Task: estimate the r2SCAN+rVV10 result for the reaction Mo(MeCp)(CO)2(NO) → Mo(MeCp)(CO)(NO)* + CO (Mo(MeCp)(CO)2(NO) = dicarbonyl(methylcyclopentadienyl)(nitrosyl)molybdenum) at a full inhibitor layer of acetic acid (bound by AcOH + OH* → C2H3O2* + H2O; 3.4 per nm²) on amorphous SiO2 with 4.1 OH per nm² (1.45 nm² cell) (remark: an unconfirmed saddle; one patch of a glass that a learned potential made; the slab has a lower form).
Answer: Mo–O distance of the forming or breaking bond in the activated complex 2.71 Å and Mo–C distance of the forming or breaking bond in the activated complex 3.14 Å

Q: What does r2SCAN+rVV10 give for the reaction MoCl5 → MoCl4* + Cl* at a full inhibitor layer of butanal (bound by butanal + H* → C4H9O*; 3.0 per nm²), less one molecule per cell, on hydroxylated ZrO2(-111) in the monoclinic phase, with 4.5 bridging OH/nm² (1.33 nm² periodic slab model) (remark: an unconfirmed saddle)?
A: The Mo–O distance of the forming or breaking bond in the activated complex is 1.70 Å, the Cl–Zr distance of the forming or breaking bond in the activated complex is 2.60 Å and the Mo–Cl distance of the forming or breaking bond in the activated complex is 3.71 Å.

Task: estimate the r2SCAN+rVV10 result for the reaction [C2H3O2]* + MoCp2H2 → H* + [C2H3O2]MoH(C5H5)2 (MoCp2H2 = bis(cyclopentadienyl)dihydridomolybdenum) at a full inhibitor layer of acetic acid (bound by AcOH + NH2* → C2H3O2* + NH3; 4.3 per nm²), less one molecule per cell, on amorphous Si3N4 with 4.3 NH2 and 4.3 NH per 100 Å² of surface (1.16 nm² periodic slab model) (remark: an unconfirmed saddle; one patch of a glass that a learned potential made; the slab has a lower form).
Answer: Mo–O distance of the forming or breaking bond in the activated complex 2.71 Å, H–Si distance of the forming or breaking bond in the activated complex 1.53 Å, Mo–H distance of the forming or breaking bond in the activated complex 2.40 Å and O–Si distance of the forming or breaking bond in the activated complex 2.03 Å

Q: What does r2SCAN+rVV10 give for the reaction MoCl5 → MoCl4* + Cl* at a full inhibitor layer of acetic acid (bound by AcOH + OH* → C2H3O2* + H2O; 3.4 per nm²), less one molecule per cell, on amorphous WO3 surface bearing 4.1 OH groups per square nanometer, a model of the native oxide on W metal (1.46 nm² periodic slab model) (remark: an unconfirmed saddle; one patch of a glass that a learned potential made)?
A: The Mo–O distance of the forming or breaking bond in the activated complex is 2.07 Å, the Cl–W distance of the forming or breaking bond in the activated complex is 2.79 Å, the Mo–Cl distance of the forming or breaking bond in the activated complex is 2.45 Å and the O–W distance of the forming or breaking bond in the activated complex is 1.79 Å.

Task: estimate the r2SCAN+rVV10 result for the reaction MoO2Cl2 → MoOCl2* + O* at a full inhibitor layer of aniline (bound by aniline → C6H6N* + ½ H2; 3.3 per nm²) on bare ruthenium(10-10) (0.92 nm² periodic slab model) (remark: an unconfirmed saddle; r2SCAN+rVV10's magnetism here may be an artefact; the inhibitors move aside, over an unknown barrier).
Answer: Mo–O distance of the forming or breaking bond in the activated complex 2.69 Å, Mo–Ru distance of the forming or breaking bond in the activated complex 2.55 Å and O–Ru distance of the forming or breaking bond in the activated complex 2.03 Å

Q: What does r2SCAN+rVV10 give for the reaction [C2H3O2]* + MoO2Cl2 → Cl* + [C2H3O2]MoO2Cl* at a full inhibitor layer of acetic acid (bound by AcOH → C2H3O2* + ½ H2; 7.2 per nm²) on bare platinum(111) (1.67 nm² periodic slab model)?
A: The Mo–O distance of the forming or breaking bond in the activated complex is 1.95 Å, the Mo–Cl distance of the forming or breaking bond in the activated complex is 3.13 Å, the Cl–Pt distance of the forming or breaking bond in the activated complex is 3.36 Å and the O–Pt distance of the forming or breaking bond in the activated complex is 3.92 Å.

Q: What does r2SCAN+rVV10 give for the reaction [CH3O3S]* + Mo(CO)6 → [CH3O3S]Mo(CO)5* + CO at a full inhibitor layer of methanesulfonic acid (bound by MeSO3H → CH3SO3* + ½ H2; 5.6 per nm²), less one molecule per cell, on clean (100)-oriented TiN surface (1.78 nm² periodic slab model)?
A: The Mo–O distance of the forming or breaking bond in the activated complex is 2.89 Å and the Mo–C distance of the forming or breaking bond in the activated complex is 2.99 Å.

Task: estimate the r2SCAN+rVV10 result for the reaction MoOF4 → MoF4* + O* at a full inhibitor layer of butanethiol (bound by BuSH → C4H9S* + ½ H2; 6.1 per nm²), less one molecule per cell, on bare tungsten(110) (1.48 nm² periodic slab model) (remark: the reference layer relaxed to a lower form).
Answer: Mo–O distance of the forming or breaking bond in the activated complex 2.65 Å, Mo–W distance of the forming or breaking bond in the activated complex 3.10 Å and O–W distance of the forming or breaking bond in the activated complex 2.02 Å